Simulation summary

With r2SCAN, we obtain for Ga3AlP3N (space group Pm) a hole mass (harmonic mean over directions) of 0.310 m_e and an energy of mixing from Ga3AlP4 and Ga3AlN4 in the Pm structure of 132.4 meV/atom.
With r²SCAN+D3(BJ), we obtain for Ca8SeSTe6 (space group Pmm2) a hole mass (harmonic mean over directions) of 0.404 m_e.
Calculations on GaKCsCl5 (space group Imm2) with PBEsol (remark: doubtful) yield a hole mass (harmonic mean over directions) of 2.212 m_e.
With PBEsol, we obtain for VLi2NaS2Se2 (space group Cmm2) (remark: doubtful) a hole mass (harmonic mean over directions) of 2.765 m_e.
Calculations on Cs2HgPbS4 (space group C2) with LAK yield a hole mass (harmonic mean over directions) of 2.408 m_e.
Calculations on CdRbClBr2 (space group P21/m) with PBEsol (remark: doubtful) yield a hole mass (harmonic mean over directions) of 3.401 m_e.
Calculations on Zn4CaS4Se (space group R3m) with r²SCAN+D4 yield a hole mass (harmonic mean over directions) of 0.477 m_e.
With r2SCAN, we obtain for K2YBiSe3S (space group Pm) a hole mass (harmonic mean over directions) of 0.982 m_e, a highest zone-centre vibration of the computed cell of 232.6 cm⁻¹ and an energy of mixing from K2YBiS4 and K2YBiSe4 in the P2/m structure of 1.248 meV/atom.
Calculations on KRbLaYTeS3 (space group Pm) with HSE06 yield a hole mass (harmonic mean over directions) of 0.539 m_e, a shear modulus (Hill average) of 20.92 GPa, a Young's modulus (Hill average) of 52.46 GPa, a highest zone-centre vibration of the computed cell of 248.6 cm⁻¹, an energy of mixing from KRbLaYTe4 and KRbLaYS4 in the P2/m structure of 16.98 meV/atom and a Poisson's ratio (Hill average) of 0.254.
Calculations on Sn3InC3N (space group Pm) with TASK yield a hole mass (harmonic mean over directions) of 0.263 m_e.
With TM, we obtain for BiCuO2 (space group P63/mmc) a hole mass (harmonic mean over directions) of 1.484 m_e.
Calculations on Sn3HfS5Se3 (space group R3m) with r2SCAN yield a hole mass (harmonic mean over directions) of 0.509 m_e.